Computed values

GGA-PBEsol gives tetragonal ordered InP<sub>0.5</sub>As<sub>0.5</sub> (space group #115) ((001)-plane biaxial strain: +1.2%) a softest optical mode frequency at q = 0 (negative if unstable) of 58.73 cm⁻¹. PET-OMAD-S (machine-learned potential) gives rhombohedral GaBP<sub>2</sub> (space group #160) ((0001)-plane biaxial strain: +1%) a softest optical mode frequency at q = 0 (negative if unstable) of 115.6 cm⁻¹. GGA-PBEsol gives O3-sodium cobalt oxide (+1% [1-100] uniaxial strain) a softest optical mode frequency at q = 0 (negative if unstable) of 196.1 cm⁻¹. MACE-MPA-0 (machine-learned potential) predicts that orthorhombic ordered W<sub>0.5</sub>Mo<sub>0.5</sub>N (space group #25) has a softest optical mode frequency at q = 0 (negative if unstable) of 152.1 cm⁻¹.